| formula | space group | case | theory | remark | substitutional energy [eV] |
|---|---|---|---|---|---|
| terbium nickel arsenide (Tb<sub>2</sub>NiAs<sub>2</sub>) | No. 194 | cobalt on the nickel site (CoNi), substitution level 1/6 | DFT (r2SCAN) | - | 0.9 |
| ScVFe<sub>4</sub> intermetallic | No. 216 | tantalum on the scandium site (Ta<sub>Sc</sub>), substitution level 1/4 | mBEEF | doubtful: it includes the strain energy of another functional's geometry | 0.6 |
| TiPd<sub>4</sub>Al<sub>3</sub> intermetallic | No. 166 | tin on the aluminum site (SnAl) (site 1 of 2), substitution level 1/12 | DFT (PBEsol) | - | 1.2 |
| strontium ruthenium cobalt germanide (Sr<sub>2</sub>RuCo<sub>3</sub>Ge<sub>4</sub>) | No. 21 | iron on the cobalt site (FeCo) (site 2 of 3), substitution level 1/9 | r²SCAN+rVV10 | doubtful: it includes the strain energy of another functional's geometry | 0.6 |
| vanadium molybdenum selenide (V<sub>2</sub>MoSe<sub>6</sub>) | No. 2 | tantalum on the molybdenum site (Ta<sub>Mo</sub>), substitution level 1/4 | SOGGA | doubtful: it includes the strain energy of another functional's geometry | -0.5 |
| CaLaPdCu | F-43m | Ba substituting for La, 1 in 8 | MACE-MPA-0 (machine-learned potential) | - | 0.7 |
| In3NP2 | I-4m2 | Ga substituting for In (next to 2 N and 2 P), 1 in 15 | hybrid DFT (HSE06) | - | -0.3 |
| In<sub>8</sub>SeS<sub>7</sub> | No. 6 | bromine on the sulfur site (BrS) (site 1 of 7), substitution level 1/14 | AM05 | doubtful: it includes the strain energy of another functional's geometry | 0.6 |